First-principles data

Formula & Symmetry & System & Method & Calculated maximum gap around the Fermi energy [eV] & Calculated HOMO-LUMO gap [eV] \\
\hline
monoclinic Mg$_2$ZrTiN$_4$ & #10 & neutral nitrogen vacancy (next to 3 Mg, 1 Ti and 2 Zr), 48-atom supercell & HSE06 & 1.052 & 0.000 \\